Calculated properties

According to PBEsol + Boltzmann transport with electron-phonon scattering, ScGe (Cmcm) (axes c < a < b) (remark: the same calculation in r2SCAN missed its lab check on Hall coefficients for a constant mean free path; so anisotropic that a polycrystal's value can lie far from the mean) has an ordinary weak-field Hall coefficient at 295 K (negative if electron-like) (field along a) of -0.466 ×10⁻¹⁰ m³/C, an ordinary weak-field Hall coefficient at 295 K (negative if electron-like) (field along b) of 3.87 ×10⁻¹⁰ m³/C, an ordinary weak-field Hall coefficient at 295 K (negative if electron-like) (field along c) of 11.9 ×10⁻¹⁰ m³/C, an ordinary weak-field Hall coefficient at 295 K (negative if electron-like) (averaged over directions) of 5.08 ×10⁻¹⁰ m³/C and a phonon-limited Hall mobility at 295 K (from the means over directions) of 26 cm²/(V s).

According to r²SCAN + spin-orbit coupling + Boltzmann transport with a constant mean free path, AlTa$_2$C MAX phase (r2SCAN structure) (remark: the same calculation in r2SCAN missed its lab check; so anisotropic that a polycrystal's value can lie far from the mean) has an ordinary weak-field Hall coefficient at 295 K (negative if electron-like) (field along a) of -4.17 ×10⁻¹⁰ m³/C, an ordinary weak-field Hall coefficient at 295 K (negative if electron-like) (field along c) of -1.10 ×10⁻¹⁰ m³/C and an ordinary weak-field Hall coefficient at 295 K (negative if electron-like) (averaged over directions) of -3.15 ×10⁻¹⁰ m³/C.

According to HSE06 + Boltzmann transport with a constant relaxation time, Au$_2$SrGe$_2$ (I4/mmm, No. 139) (r2SCAN structure) (remark: the same calculation in r2SCAN missed its lab check on Hall coefficients for a constant mean free path) has an ordinary weak-field Hall coefficient at 295 K (negative if electron-like) (field along a) of 1.86 ×10⁻¹⁰ m³/C, an ordinary weak-field Hall coefficient at 295 K (negative if electron-like) (field along c) of -0.668 ×10⁻¹⁰ m³/C and an ordinary weak-field Hall coefficient at 295 K (negative if electron-like) (averaged over directions) of 1.02 ×10⁻¹⁰ m³/C.

At the LAK + Boltzmann transport with a constant relaxation time level, Li$_2$Sb (P$\bar{6}$2c, No. 190) (r2SCAN structure) (remark: the same calculation in r2SCAN missed its lab check on Hall coefficients for a constant mean free path; a component's sign depends on the scattering that is assumed; may not be converged; so anisotropic that a polycrystal's value can lie far from the mean) shows an ordinary weak-field Hall coefficient at 295 K (negative if electron-like) (field along a) of 12.1 ×10⁻¹⁰ m³/C, an ordinary weak-field Hall coefficient at 295 K (negative if electron-like) (field along c) of 41.8 ×10⁻¹⁰ m³/C and an ordinary weak-field Hall coefficient at 295 K (negative if electron-like) (averaged over directions) of 22.0 ×10⁻¹⁰ m³/C.